First-principles data

wurtzite ZnO (P63mc), Cu on Zn's site next to N on O's site, charge -1, spin 1/2, about C3v symmetry, nucleus: Zn with 1 N at 1.92 Å and 3 O at 2.01 to 2.03 Å, 3.09 Å from the atom with the most spin, mean of 3 alike by r2SCAN on HSE06 geometries → quadrupole coupling constant of ⁶⁷Zn -22.2 MHz, ∫(ρ↑ − ρ↓) dV over the atom's Voronoi cell 0.010 electrons
the reaction SiClI2* → SiI2* + Cl* on Si-terminated Mo5Si3(110) by RPBE//rev-vdW-DF2 → activation barrier relative to the adsorbed reactant 0.05 eV
non-crystalline SiCN hydrogenated to 21 at.% H (cell formula Si46N32C26H28), reaction Si-H + HCl → Si-Cl + H2 of one molecule with one Si-H bond, at one 1.49 Å bond picked for a low transition state, with the attacked Si bonded to 1 H and 3 C, and the leaving H to 1 Si, at the transition state by r2SCAN+rVV10 (remark: the glass is a bond-switching model) → wavenumber of the imaginary mode with the remaining glass immobilised 519 cm^-1, r(Si_attacked–H_leaving) 1.78 angstrom, separation between the Si under attack and the incoming molecule's Cl 2.92 angstrom, internuclear distance r from the transferred H to the Cl of the attacking molecule 1.81 angstrom, internuclear distance r between the leaving and transferred H atoms 0.85 angstrom
gas-phase dissociation NbF5(SMe2) → NbF4(SMe2) + F by B2GP-PLYP-D3(BJ)//ωB97X-D3(BJ) (remark: not checked against measurements) → BDE(0 K) 5.38 eV
amorphous GaZnO_x (Ga/Zn = 5/1), Ga atom (bonded to 4 O at 1.83 to 1.94 Å), pristine, quenched model 7 by r2SCAN with semicore states (remark: such values missed their lab check; a learned potential made the glass) → ⁷¹Ga quadrupole coupling C_Q (eQV_zz/h) -18.3 MHz
N,N′-dimethylacetamidine adsorbed on Al/Ru-terminated RuAl(110), HMe-amd: N,N'-dimethylacetamidine by detailed balance with unit sticking on r2SCAN+rVV10//rev-vdW-DF2 (remark: the same calculation in rev-vdW-DF2 missed its lab check on binding energies; the slab's lower magnetic state isn't used) → log10 of the desorption rate constant in s⁻¹ at 200 °C -3.7, log10 of the desorption rate constant in s⁻¹ at 300 °C 0.4, log10 of the desorption rate constant in s⁻¹ at 400 °C 3.2
4H-SiC(11-20) with an overlayer of SiO2, C atom (bonded to 3 Si at 1.79 to 1.80 Å; 2.1 Å from the defect's centre; 3.6 Å into the 4H-SiC from the interface) at a Si vacancy (charge -2; spin moment 2 μB; 5.3 Å into the 4H-SiC from the interface) in a stack by HSE06 ΔSCF (remark: atoms' shifts narrowly missed their lab check; one small model of the interface; the mean of any spin-split line) → ΔEB(C 1s) relative to the mean EB inside the 4H-SiC without the defect -2.55 eV
the reaction cyclo[C(CH2)CHCHCHCH]* → cyclo[C(CH)CHCHCHCH]* + H* on Hf/N-terminated HfN(100) by harmonic transition-state theory on r2SCAN+rVV10//rev-vdW-DF2 (remark: the same calculation in rev-vdW-DF2 missed its lab check on barriers) → base-10 logarithm of the forward reaction rate constant in s⁻¹ at 200 °C -5.2, base-10 logarithm of the forward reaction rate constant in s⁻¹ at 300 °C -2.1, base-10 logarithm of the forward reaction rate constant in s⁻¹ at 400 °C 0.1, log10 of the site-normalized backward rate constant in s⁻¹ at unit coverages, 300 °C 2.9, log10 of the reactive sticking probability at 300 °C 0.0
the gas-phase dissociative ionization e⁻ + TiF4(PH3) → TiF3(PH3) + F⁺ + 2 e⁻ by CCSD(T)//ωB97X-D3(BJ) (remark: not checked against measurements; some of this molecule's thresholds have a large triples correction) → thermodynamic energy threshold E_thr at 0 K 22.88 eV
Al4Sb3As (#215), tellurium substitutional on arsenic (Te_As), ordered alloy, chemical potentials referenced to the elemental phases by HSE06 (remark: not checked against measurements) → formation energy with the Fermi level at midgap 0.27 eV, energetically most favorable charge state, Fermi level halfway between VBM and CBM 1 e, formation energy (charge +1, Fermi level at VBM) -0.44 eV
Cl-doped amorphous Ga-Zn-O (one Cl_O, Ga:Zn = 2:1), site-averaged, Fermi level at the conduction band minimum (n-type limit), ½Cl2 and ½O2 references by HSE06 (relaxed in HSE06) (remark: a learned potential made the glass; not checked against measurements) → energy of formation for charge state +1 2.61 eV
AlAs (#216), Mg_Al substitutional defect at a 30° Shockley partial with As core, Burgers vector 1/6⟨112⟩, line along ⟨110⟩, glide plane (111), core structure: glide set, with its core atoms paired along the line, one defect per 16.1 Å of line by r²SCAN (remark: this method missed its lab check in Si; includes the potential of a charged line, which depends on the cell) → dislocation binding energy for a Fermi level 0.69 eV above the valence band maximum, positive if attractive 0.56 eV, dislocation binding energy for a Fermi level 1.05 eV above the valence band maximum, positive if attractive 0.56 eV
wurtzite AlN (P63mc), Ir on Al's site, net spin 2 μB at charge -2 and 1 μB at charge -3, in a metastable form at charge -3 by DD-r2SCAN + one-dimensional multiphonon theory with HSE06 coupling (remark: the carrier changes its orbital on the way; from an extrapolated curve; depends on where the coupling is taken; such values missed their lab check badly, and real capture can be far faster) → direct multiphonon electron capture cross-section at 300 K, charge state -2 1.2e-18 cm²
gaseous MoCl5(hmds), name: (bis(trimethylsilyl)amido)pentachloromolybdenum by ωB97X-D3(BJ) → charge on the Mo atom from Hirshfeld population analysis (HPA) 0.73 e, algebraically smallest Hirshfeld charge of an individual chlorine atom -0.18 e, highest net charge on an individual chlorine atom from Hirshfeld population analysis -0.15 e, HPA charge on N(SiMe₃)₂ 0.11 e
monoclinic HfO2 (#14), tungsten–tin defect pair (W_Hf–Sn_Hf), charge +1, spin 1/2, about C1 symmetry, nucleus: Hf with 7 O at 2.03 to 2.23 Å, 3.43 Å from the atom with the most spin by HSE06 → ∫(ρ↑ − ρ↓) dV over the atom's Voronoi cell 0.006 electrons, PAW-sphere s spin population of the atom 0.001 electrons, local p-channel spin population (PAW-sphere projection) 0.001 electrons, integrated d spin density inside the atomic PAW sphere 0.004 electrons
interstitial Y in amorphous MoN, seeded in the largest open-volume sites and relaxed, site-averaged by r²SCAN (remark: this method missed its lab check; a learned potential made the glass; other atoms move most in some hops; the glass settled further at some sites; single hops understate the barrier to diffusion) → lowest hopping barrier (single jump) 1.90 eV, solution energy at the saddle point of the lowest-barrier hop, relative to bulk Y -0.70 eV
GaAs, manganese substitutional on gallium (Mn_Ga), charge 0, spin 2, about C3v symmetry, nucleus: As with 4 Ga at 2.45 to 2.46 Å, 6.2 Å from the atom with the most spin, mean of 3 alike by PBEsol on HSE06 geometries (remark: the isotropic part lacks core polarization; in a test radical the isotropic part was over 25% off the all-electron value) → isotropic hyperfine coupling to arsenic-75 4.54 MHz, axial hyperfine interaction parameter b for ⁷⁵As (where A∥ = a + 2b) -1.54 MHz
the reaction Ru(acac)2(CO)2* → Ru(acac)2(CO)* + CO* on Ru(0001) precovered with 13.2 Al per nm², 1.59 nm² cell, acac: acetylacetonate by rev-vdW-DF2 (remark: this method missed its lab check on clean surfaces' barriers; the surface itself rearranges; the barrier may be far too high, as the path may not begin at the reactant's lowest pose; the search may have missed a lower arrangement of the layer) → activation barrier relative to the adsorbed reactant 1.56 eV
P_i at the Σ3(111)[1-10] STGB in bcc W, P at one atom per 0.17 nm² of GB, loading along the GB normal at 0 K, no Poisson relaxation, 30-site bicrystal cell, narrowest dimension 4.5 Å, GB separation 14 Å, strain from clean bicrystal length L0, σ > 0 in tension by RPBE → axial stress at an applied strain of 15% 23.3 GPa
the gas-phase protolysis Cu(hfac)(vtms) + H2O2 → Cu(vtms)(OOH) + Hhfac, Hhfac: hexafluoroacetylacetone (enol), hfac: hexafluoroacetylacetonate, vtms: vinyltrimethylsilane, SiC5H12 by collision-limit rate theory on r2SCAN-D4//ωB97X-D3(BJ) (remark: the same calculation in ωB97M-V missed its lab check on rates; no saddle was found, and the real rate may be far lower) → upper bound on log10(k∞/cm³ molecule⁻¹ s⁻¹) at 100 °C -24.8, upper bound on log10(k∞/cm³ molecule⁻¹ s⁻¹) at 200 °C -21.1, upper bound on log10(k∞/cm³ molecule⁻¹ s⁻¹) at 300 °C -18.7, upper bound on log10(k∞/cm³ molecule⁻¹ s⁻¹) at 400 °C -17.0
amorphous InZnO_x (In/Zn = 5/1), O atom (bonded to 3 In and 1 Zn; 2.69 Å from the defect) at interstitial H (charge -1; as H on metal; nearest metals In at 1.9 Å, In at 2.0 Å, Zn at 2.7 Å, In at 3.2 Å and In at 3.4 Å) by HSE06 on r2SCAN geometries (remark: such values missed their lab check; a learned potential made the glass; usually not the lowest form at this charge; the sign means little, as η is near 1) → electric quadrupole coupling constant C_Q of the O-17 nucleus -1.91 MHz
interstitial H in amorphous InGaZnO4, 168-atom sample no. 5, Fermi level at the conduction band minimum, against ½H2 by DD-PBE0 (remark: a learned potential made the glass; not checked against measurements) → formation energy at the most stable site in charge state -1 (hydride only at charge -1) 0.05 eV
sapphire (Al2O3), nickel interstitial (Ni_i), total spin moment of 2 μB in the +2 charge state and 1 μB in the +1 charge state by HSE06 + one-dimensional multiphonon theory (remark: from an extrapolated curve; other routes probably dominate; depends on where the coupling is taken; such values missed their lab check badly, and real capture can be far faster) → direct multiphonon electron capture cross-section at 300 K, charge state +2 8.6e-19 cm², direct multiphonon electron capture cross-section at 150 K, charge state +2 8.9e-19 cm², direct multiphonon electron capture cross-section at 450 K, charge state +2 1.9e-18 cm², nonradiative electron capture coefficient at 300 K, direct multiphonon emission, for a center initially in charge state +2 1.6e-11 cm³/s, local Arrhenius activation energy of the electron-capture cross-section σn at about 300 K, trap charge +2 before capture 0.03 eV
OH-terminated α-cristobalite SiO2(101) bearing 4.9 single Si–OH groups per square nanometer, S atom (in ClHSSb; bonded to H and Sb; accepting an H bond from O) of the adsorbed product of the step O-SbCl2* + H2S → O-SbCl(SH)* + HCl (earlier: SbCl3 binds at O-H and loses Cl as HCl), coverage 0.61 × 10¹⁴ cm⁻² by r2SCAN+rVV10 (remark: the product may have lower forms) → bonded S–H distance 1.35 angstrom, bonded S–Sb distance 2.43 angstrom, hydrogen-bond distance to the H of the donor O–H group 2.31 angstrom, z coordinate relative to the highest non-hydrogen atom of the slab without adsorbate 2.2 angstrom